formula; symmetry; system; functional; remark; formation energy [eV]
Cd5S4Se; R-3m; neutral Cd vacancy (site 1 of 3), 30-atom cell, from the pure elements; PET-MAD-S 1.6 (machine-learned potential); -; 2.85
ordered Hg0.5Zn0.5S0.5Te0.5; I2_12_12_1, No. 24; V_Hg[0] center, 32-site supercell, all Δμ = 0 relative to the elemental phases; DFT (LDA); -; 1.53
ordered Sn0.6Ge0.4Se2; P-3m1, No. 164; Ge_Se[0] center (site 1 of 5), 45-site supercell, all Δμ = 0 relative to the elemental phases; DFT-HSE06; doubtful: it includes the strain energy of another functional's geometry; 2.40
Ti2Pd2Au2InAl; P-4m2; neutral Al vacancy, 32-atom cell, from the pure elements; r2SCAN+SOC; -; 2.24
Y4Au3Al; Pmm2, No. 25; V_Al[0] center, 32-site supercell, all Δμ = 0 relative to the elemental phases; r2SCAN+SOC; doubtful: it includes the strain energy of another functional's geometry; 1.39
LaSc2Zn; P4/mmm, No. 123; La_Sc[0] center, 32-site supercell, all Δμ = 0 relative to the elemental phases; DFT-r2SCAN; -; 0.17
HgZn2Se2Te; P3m1, No. 156; Se_Hg[0] center, 24-site supercell, all Δμ = 0 relative to the elemental phases; optB88-vdW; doubtful: it includes the strain energy of another functional's geometry; 1.42
PuPd2Si2; Fmmm, No. 69; N_i[0] center, 30-site supercell, all Δμ = 0 relative to the elemental phases; SevenNet-l3i5 (machine-learned potential); -; -1.12
ScZrCu10; Pmmm, No. 47; V_Cu[0] center (site 1 of 5), 24-site supercell, all Δμ = 0 relative to the elemental phases; PET-OMAD-S (machine-learned potential); -; 1.04
ZrTi2Fe3; P4/mmm, No. 123; V_Fe[0] center (next to 6 Fe, 4 Ti and 4 Zr), 54-site supercell, all Δμ = 0 relative to the elemental phases; r2SCAN+rVV10; doubtful; 0.99
ordered Mg0.375Cd0.125Zn0.5O; P3m1, No. 156; V_O[0] center (site 6 of 8), 48-site supercell, all Δμ = 0 relative to the elemental phases; DFT (LDA); doubtful: it includes the strain energy of another functional's geometry; 5.30
Ga4N3As; Pm; neutral N vacancy (site 3 of 3), 32-atom cell, from the pure elements; r2SCAN+D4+SOC; doubtful: it includes the strain energy of another functional's geometry; 2.09
Y2ScInN4; Pmm2; neutral In interstitial, 32-atom cell, from the pure elements; DFT-PBEsol; -; 8.36
V3W; Fm-3m; neutral V vacancy (next to 8 V), 32-atom cell, W-rich; r2SCAN+SOC; -; 3.09
ordered In0.8Ga0.2As; I-4, No. 82; V_In[0] center, 40-site supercell, all Δμ = 0 relative to the elemental phases; DFT-r2SCAN; -; 3.94
CaMg2Zn9; C2/m, No. 12; Ca_Mg[0] center, 36-site supercell, all Δμ = 0 relative to the elemental phases; DFT-PBEsol; -; -0.29